First-principles data

formula; space group; system; theory; remark; result
NpSn3; P4/mmm; calcium at the neptunium position (Ca_{Np}), substitution level 1/8; SOGGA11; -; "density of states within about 0.4 eV of the Fermi level 1.535 states/eV per atom; spin polarisation near the Fermi level 11.27 %; net spin moment of the cell 4.033 μB; largest spin moment on one atom 3.698 μB"
FeNb6Rh; Pm-3; silver at the rhodium position (Ag_{Rh}), substitution level 1/4; HSE06; doubtful: the average over energy may be far from the value at the Fermi level itself, and can even change the other way; density of states within about 0.4 eV of the Fermi level 0.509 states/eV per atom
ordered PtSe1.8Te0.2; P1; neutral antisite platinum on the selenium sublattice (Pt_{Se}) (site 7 of 9), supercell of 30 atoms; rVV10; -; density of states within about 0.4 eV of the Fermi level 0.282 states/eV per atom
CrMg2Mn3S8; R-3m; -; r2SCAN+rVV10; -; "density of states within about 0.4 eV of the Fermi level 0.341 states/eV per atom; spin polarisation near the Fermi level 99.95 %; largest spin moment on one atom 3.946 μB"
IrPd3; I4/mmm; neutral Ir vacancy, 32-atom cell; HSE06; -; density of states within about 0.4 eV of the Fermi level 0.870 states/eV per atom
Nb2Pd9Sb; P4/mmm; -; WC; -; density of states within about 0.4 eV of the Fermi level 0.723 states/eV per atom
P3PtTe4Y8; R-3m; -; PBEsol; -; density of states within about 0.4 eV of the Fermi level 0.496 states/eV per atom
PdNi3GeSi3; R3; -; rVV10; doubtful: the average over energy may be far from the value at the Fermi level itself, and can even change the other way; density of states within about 0.4 eV of the Fermi level 0.405 states/eV per atom
Al2As2In3N3; Cm; neutral fluorine in an interstitial position (F_{i}), supercell of 30 atoms; OFR2; -; density of states within about 0.4 eV of the Fermi level 0.078 states/eV per atom
Co3MnPt3Re2V3; P-1; -; r2SCAN; doubtful; "density of states within about 0.4 eV of the Fermi level 0.750 states/eV per atom; spin polarisation near the Fermi level -18.56 %; shear modulus (Hill average) 123.3 GPa; Young's modulus (Hill average) 309.1 GPa; largest spin moment on one atom 3.579 μB; energy of mixing from VMnCoPt and VReCoPt in the Pmmm structure -3.774 meV/atom"
Y2PdCu3Ga4; P-4m2; neutral Y vacancy, 30-atom cell; r2SCAN; -; density of states within about 0.4 eV of the Fermi level 0.451 states/eV per atom
CNNb2; Cmc21; -; HSE12; -; density of states within about 0.4 eV of the Fermi level 0.389 states/eV per atom
Hf4MoPd; P4/mmm; tantalum at the hafnium position (Ta_{Hf}) (next to 9 Hf, 1 Mo and 4 Pd), substitution level 1/16; r2SCAN; -; density of states within about 0.4 eV of the Fermi level 1.086 states/eV per atom
A15 Mo3Ge; Pm-3n; Ta substituting for Mo, 1 in 24; SCAN+rVV10; -; density of states within about 0.4 eV of the Fermi level 0.473 states/eV per atom
Cs2AuCdO; P-1; -; optB88-vdW; -; density of states within about 0.4 eV of the Fermi level 0.198 states/eV per atom
C6Cr3Mo2W; P3m1; neutral carbon vacancy (V_{C}) (site 4 of 6), supercell of 48 atoms; HSE06; -; density of states within about 0.4 eV of the Fermi level 0.219 states/eV per atom